Simulation summary

| crystal | space group | case | functional | ¹³C isotropic hyperfine parameter a_iso [MHz] | b(¹³C) (where A∥ = a + 2b) [MHz] | net spin within the atom's Voronoi cell [electrons] |
|---|---|---|---|---|---|---|
| 3C-SiC | F-43m | C on Si's site next to N on C's site, 3C polytype, charge 0, spin 1/2, about C3v symmetry, nucleus: C with 4 Si at 1.87 to 1.89 Å, 3.55 Å from the atom with the most spin, mean of 3 alike | PBEsol on HSE06 geometries | 15.3 | 0.13 | 0.002 |
| cubic diamond (carbon) | - | C-Al pair (C_i–Al_C), charge -2, spin 1/2, about Cs symmetry, nucleus: C with 3 C at 1.32 to 1.44 Å and 1 Al at 2.04 Å, part of the defect, 1.32 Å from the atom with the most spin | PBEsol on HSE06 geometries | -18.9 | -2.31 | 0.008 |